Simulation summary

| compound | space group | system | functional | electron affinity [eV] | expt. |
|---|---|---|---|---|---|
| Ti2N2O | Cmc21 | (010) surface, 12.0 Å film | LDA | 2.88 | - |
| orthorhombic MgZnO$_2$(010) surface | No. 26 | 16.8 Å film | HSE06@PBE | 3.04 | - |
| SnBiSbTe$_4$ | - | neutral point defect V$_{\mathrm{Te}}$ (next to 3 Sb and 3 Sn) in a sheet, 28-atom cell | PBE+D3(BJ) | 4.15 | - |
| tetragonal SnGeO$_4$(100) surface | No. 119 | 7.8 Å film | GGA-PBEsol | 5.09 | - |
| aluminum nitride(11$\bar{2}$0) surface | - | 7.8 Å film | GGA-PBEsol | 3.07 | AlN (P63mc): electron affinity = 1.9 eV |
| MoS2 | - | neutral Mo vacancy in a sheet, under +1.5% of biaxial strain in its plane, 36-atom cell | LDA | 5.79 | - |
| tetragonal stannous oxide | - | isolated sheet, 4 layers | PBE+D3(BJ) | 3.93 | SnO (P4/nmm): electron affinity = 3.8 eV (printed film about 4 nm thick, UPS) |
| In5P3As2 | I-4m2 | (100) surface, 8.4 Å film | PBE+D3(BJ) | 4.02 | - |
| 2H-SnS2 | P-3m1 | sheet, 2 layers | optB88-vdW | 5.81 | SnS2 (P-3m1): electron affinity = 4.16 eV (single crystal, 300 K, slight surface contamination, possible band bending, XPS and IPES) |
| 3C-silicon carbide(110) surface | - | 6.2 Å film, hydrogen-capped | HSE06@PBE | 2.34 | - |
| HfSiO4 | I41/amd | (110) surface, 4.7 Å film | HSE06@PBE | 3.42 | - |
| cadmium sulphide | - | (11$\bar{2}$0)-oriented film, about 8 Å thick | LDA | 4.67 | - |